| Formula | System | Theory | Remark | ΔE_B(Co 2p3/2) relative to the substrate line [eV] |
|---|---|---|---|---|
| clean Co(0001) surface | surface Co atom (bonded to 9 Co, and to Al of the adsorbate; 0.1 Å above the adsorbate-free surface's top heavy atom; one of 2 alike) beside intact adsorbed AlEt3, at a coverage of 1.19/nm² | PBEsol ΔSCF on r²SCAN+rVV10 geometries | its lab check passed, but had no case like this; partly dissociated, with a bond stretched by over 18%; at best metastable, as a reacted form is lower; about the mean of a spin-split line | -0.14 |